Calculated properties

Calculations on ordered Mg0.75Zn0.25O (P4/mmm) with HSE06@PBE yield a theoretical lowest direct bandgap of 4.962 eV. With GGA-PBE, we obtain for PtNi3Ti2Si2 (Pm) (-1.2% uniaxial strain along [001]) a volume per atom of 13.2 Å³/atom. With r²SCAN, we obtain for SbNb2AsO10 (Pm) (+3.6% biaxial strain in the (001) plane, other dimensions held) (remark: doubtful) a N(E) within ~0.4 eV of EF of 0.071 states/eV per atom and an energy difference ΔE with respect to the unstrained lattice of 32.04 meV/atom. With MACE-MPA-0 (machine-learned potential), we obtain for cubic SrTiO3 (at 4.5 GPa) a polycrystalline longitudinal sound velocity of 8.225 km s⁻¹, a polycrystalline shear wave velocity of 4.751 km s⁻¹ and a θD^el of 686.6 K. Experiment gives SrTiO3 (Pm-3m) at ambient pressure a Debye temperature of 490 K. Experiment gives SrTiO3 (perovskite, Pm-3m) a longitudinal speed of sound of 8.03 km/s (isotropic aggregate). Experiment gives SrTiO3 (perovskite, Pm-3m) at ambient pressure a transverse speed of sound of 4.778 km/s (298 K, Hill average of single-crystal elastic constants, ultrasonic pulse).